Calculated properties

## La2SOTe (I-4m2)
HSE06+D3(BJ) results
remark: doubtful: it includes the strain energy of another functional's geometry
energy of mixing ΔE_mix (reference states: La2O2Te and La2S2Te, both in space group I4/mmm): 297.5 meV per atom